Calculated properties

GGA-PBEsol predicts that indium replacing zinc (6-fold site) in intermetallic SrZn₅ (space group P6/mmm) (1 out of 30) has a density of states within about 0.4 eV of the Fermi level of 0.366 states/eV per atom.

GGA-PBEsol gives V substituting for Hf in Hf2Co6B (space group P4/mmm) (1 in 8) a density of states within about 0.4 eV of the Fermi level of 0.862 states/eV per atom, a spin polarisation near the Fermi level of -33.98 %, a net spin moment of the cell of 9.174 μB and a largest spin moment on one atom of 0.626 μB.

GGA-PBEsol gives Ni3In (space group P63/mmc) a density of states within about 0.4 eV of the Fermi level of 1.170 states/eV per atom, a spin polarisation near the Fermi level of -18.64 % and a largest spin moment on one atom of 0.174 μB.

WC gives titanium nickel phosphide (TiNiP) (space group Pnma) a density of states within about 0.4 eV of the Fermi level of 0.672 states/eV per atom.

GGA-PBEsol gives Sr3CaAl8 (space group Cm) a density of states within about 0.4 eV of the Fermi level of 0.500 states/eV per atom.

r²SCAN gives ordered W₀.₅Mo₁.₅N (space group P4̄m2) a density of states within about 0.4 eV of the Fermi level of 0.583 states/eV per atom.

GGA-PBEsol predicts that delta′-dititanium nitride has a density of states within about 0.4 eV of the Fermi level of 0.471 states/eV per atom.

HISS+SOC gives Ni substituting for Si in BaSi2 (space group P6/mmm) (1 in 24) a density of states within about 0.4 eV of the Fermi level of 0.344 states/eV per atom.

rSCAN gives a neutral vacancy on the niobium sublattice in Nb₂CP MAX phase (32 atoms per supercell) a density of states within about 0.4 eV of the Fermi level of 0.274 states/eV per atom.

r²SCAN gives neutral interstitial oxygen in rubidium scandium bismuth selenide (Rb₂Sc₂Bi₂Se) (space group I4/mmm) (35 atoms per supercell) a density of states within about 0.4 eV of the Fermi level of 0.181 states/eV per atom.

rMGGAC gives intermetallic Zr₅Ru (space group C2/m) a density of states within about 0.4 eV of the Fermi level of 1.039 states/eV per atom.

BEEF-vdW gives a neutral He interstitial in LuNi4Cd (space group F-43m) (24-atom cell) a density of states within about 0.4 eV of the Fermi level of 0.807 states/eV per atom.

optB86b-vdW gives neutral interstitial oxygen in 1T-platinum diselenide (space group P3̄m1) (27 atoms per supercell) a density of states within about 0.4 eV of the Fermi level of 0.226 states/eV per atom.

r2SCAN+SOC predicts that neutral antisite sulfur on the rhodium sublattice in rhodium bismuth sulfide (RhBiS₂) (space group R3̄m) (28 atoms per supercell) has a density of states within about 0.4 eV of the Fermi level of 0.239 states/eV per atom.

HSEsol predicts that a neutral vacancy on the aluminum sublattice (next to 6 Al, 3 Co, 3 Ir and 2 Pt) in intermetallic Ir₂Co₂PtAl₅ (space group C2/m) (30 atoms per supercell) has a density of states within about 0.4 eV of the Fermi level of 0.277 states/eV per atom.

GGA-PBEsol gives neutral antisite niobium on the cobalt sublattice (site 1 of 4) in intermetallic Nb₃Co₈Al (space group P3m1) (36 atoms per supercell) a density of states within about 0.4 eV of the Fermi level of 1.260 states/eV per atom, a spin polarisation near the Fermi level of -2.70 %, a net spin moment of the cell of 3.123 μB and a largest spin moment on one atom of 0.509 μB.

GGA-PBEsol gives magnesium replacing gallium in intermetallic Mn₂CoGa (space group F4̄3m) (1 out of 8) (remark: doubtful) a density of states within about 0.4 eV of the Fermi level of 0.565 states/eV per atom, a spin polarisation near the Fermi level of 58.93 %, a net spin moment of the cell of 15.28 μB and a largest spin moment on one atom of 2.622 μB.

r2SCAN+SOC predicts that Ga substituting for In in NbVInC (space group P-3m1) (12.5% Ga) has a density of states within about 0.4 eV of the Fermi level of 0.549 states/eV per atom.

LDA gives C11b molybdenum digermanide a density of states within about 0.4 eV of the Fermi level of 0.263 states/eV per atom.

HSE03 predicts that nitrogen replacing sulfur (site 1 of 2) in Y₄SiSeS₂ (space group P2/m) (doped with 12.5% nitrogen) has a density of states within about 0.4 eV of the Fermi level of 0.272 states/eV per atom.

r2SCAN+D3(BJ) predicts that a neutral vacancy on the sulfur sublattice (site 2 of 3) in platinum sesquisulfide (Pt₂S₃) (space group R3̄m) (30 atoms per supercell) has a density of states within about 0.4 eV of the Fermi level of 0.294 states/eV per atom.

GGA-PBEsol gives a neutral vacancy on the nitrogen sublattice (site 5 of 8) in titanium molybdenum ruthenium nitride (Ti₃Mo₄RuN₈) (space group Cm) (32 atoms per supercell) a density of states within about 0.4 eV of the Fermi level of 0.414 states/eV per atom.

LDA gives phosphorus replacing antimony (site 3 of 3) in InGa₄As₂Sb₃ (space group R3m) (1 out of 9) a density of states within about 0.4 eV of the Fermi level of 0.042 states/eV per atom.

r²SCAN predicts that Y substituting for Ca in Ca2PtAu (space group Fm-3m) (1 in 16) has a density of states within about 0.4 eV of the Fermi level of 0.462 states/eV per atom.